Simulation summary

Q: What does PBEsol give for MnRh in Pm-3m?
A: The net moment is 2.0 μB per atom.